Calculated properties

DFT (r2SCAN) predicts that TaNbCrRu(1 1 0) surface (P4mm, no. 99) (t_film = 8.7 Å) (remark: doubtful: the cells may be in different spin or electronic states, so their differences needn't come from the stated change) has a work function Φ of 4.6 eV.
DFT (r2SCAN) predicts that HfTiAuN(0 0 1) surface (Cmcm, no. 63) (t_film = 8.6 Å) has an average DOS within approximately ±0.2 eV of the Fermi level of 0.498 states/eV per atom.